We ran r2SCAN+rVV10 on the ligand transfer F* + TiCl4 → Cl* + TiFCl3, which hands Cl to a top Zr atom (originally bonded to 5 F and 3 O) on fluorinated (-111)-oriented slab of monoclinic ZrO₂ with 18.0 × 10¹⁴ fluorine atoms per cm² (1.33 nm² cell) (remark: other bonds change too; the product has a lower form; the starting site has a lower form; the surface is metastable, as it has a lower form) and found that its length of the Cl–Zr bond formed in the reaction, in the product geometry is 2.60 Å.